DFT results

formula & functional & remark & result \\
\hline
cubic InP(110) grown on cubic HoAuSn(110) & r2SCAN+rVV10 with HSE06 band edges & 4f levels left out & valence-band offset (InP minus HoAuSn) -1.14 eV; conduction-band offset (InP minus HoAuSn) 0.20 eV \\
Pm-3m SrZrO3(100) on P63/mmc Na3P(0001) & r2SCAN+rVV10 with HSE06 band edges & - & valence-band offset (SrZrO$_3$ minus Na$_3$P) -2.31 eV; conduction-band offset (SrZrO$_3$ minus Na$_3$P) 1.38 eV \\
tetragonal InGaAs$_2$(001) [zincblende (100)] grown on cubic CuBr(100), lattice match 2 & r2SCAN+rVV10 with dielectric-dependent hybrid r2SCAN band edges & not checked against measurements & valence-band offset (InGaAs$_2$ minus CuBr) 0.49 eV; conduction-band offset (InGaAs$_2$ minus CuBr) -1.60 eV \\
Fdd2 Sr3P4(110) on I-42d CdSnP2(100) & r2SCAN+rVV10 with HSE06 band edges & - & valence-band offset (Sr$_3$P$_4$ minus CdSnP$_2$) 0.37 eV; conduction-band offset (Sr$_3$P$_4$ minus CdSnP$_2$) 0.67 eV \\
cubic AlAs(110) grown on tetragonal CdSnP$_2$(110), lattice match 4 & r2SCAN+rVV10 with dielectric-dependent hybrid r2SCAN band edges & this method missed its lab check & valence-band offset (AlAs minus CdSnP$_2$) -0.40 eV; conduction-band offset (AlAs minus CdSnP$_2$) 0.55 eV \\
tetragonal CuAlS$_2$(101) grown on orthorhombic Ca$_2$SiO$_4$(010) & r2SCAN+rVV10 with HSE06 band edges & - & valence-band offset (CuAlS$_2$ minus Ca$_2$SiO$_4$) 2.95 eV; conduction-band offset (CuAlS$_2$ minus Ca$_2$SiO$_4$) 0.15 eV \\
cubic LaN(100) grown on TiO$_2$(112) (I4$_1$/amd) & r2SCAN+rVV10 with HSE06 band edges & - & valence-band offset (LaN minus TiO$_2$) 3.05 eV; conduction-band offset (LaN minus TiO$_2$) 0.10 eV \\
cubic MgO(100) grown on tetragonal AgInTe$_2$(001) & r2SCAN+rVV10 with HSE06 band edges & - & valence-band offset (MgO minus AgInTe$_2$) -0.78 eV; conduction-band offset (MgO minus AgInTe$_2$) 5.12 eV \\
rhombohedral SrNiF$_6$(11-20) grown on orthorhombic Ag$_2$SO$_4$(111) & r2SCAN+rVV10 with HSE06 band edges & - & valence-band offset (SrNiF$_6$ minus Ag$_2$SO$_4$) -2.50 eV; conduction-band offset (SrNiF$_6$ minus Ag$_2$SO$_4$) -1.83 eV \\
P3221 SiO2(10-10) on R-3m Sr3V2O8(0001) & r2SCAN+rVV10 with HSE06 band edges & - & valence-band offset (SiO$_2$ minus Sr$_3$V$_2$O$_8$) -0.62 eV; conduction-band offset (SiO$_2$ minus Sr$_3$V$_2$O$_8$) 2.01 eV \\
monoclinic MgWO$_4$(010) grown on InSe(0001) (P-6m2) & r2SCAN+rVV10 with HSE06 band edges & - & valence-band offset (MgWO$_4$ minus InSe) -2.68 eV; conduction-band offset (MgWO$_4$ minus InSe) 1.03 eV \\
hexagonal MoSe$_2$(0001) grown on rhombohedral MgPdF$_6$(0001) & r2SCAN+rVV10 with HSE06 band edges & - & valence-band offset (MoSe$_2$ minus MgPdF$_6$) 3.70 eV; conduction-band offset (MoSe$_2$ minus MgPdF$_6$) 0.86 eV \\
P2/c Lu2WO6(101) on Pnma TcP3(100) & r2SCAN+rVV10 with HSE06 band edges & - & valence-band offset (Lu$_2$WO$_6$ minus TcP$_3$) -3.73 eV; conduction-band offset (Lu$_2$WO$_6$ minus TcP$_3$) 0.06 eV \\
tetragonal CdSiAs$_2$(110) grown on tetragonal MgSiAs$_2$(110) & HSE & not checked against measurements & valence-band offset (CdSiAs$_2$ minus MgSiAs$_2$) 0.36 eV; conduction-band offset (CdSiAs$_2$ minus MgSiAs$_2$) 0.08 eV \\
tetragonal MgGeAs$_2$(100) grown on hexagonal MoTe$_2$(0001) & r2SCAN+rVV10 with HSE06 band edges & - & valence-band offset (MgGeAs$_2$ minus MoTe$_2$) 0.56 eV; conduction-band offset (MgGeAs$_2$ minus MoTe$_2$) 0.87 eV \\
cubic SiC$_2$N$_4$(111) grown on hexagonal Ca$_5$P$_3$O$_{12}$F(0001) & r2SCAN+rVV10 with HSE06 band edges & - & valence-band offset (SiC$_2$N$_4$ minus Ca$_5$P$_3$O$_{12}$F) 0.57 eV; conduction-band offset (SiC$_2$N$_4$ minus Ca$_5$P$_3$O$_{12}$F) -1.41 eV \\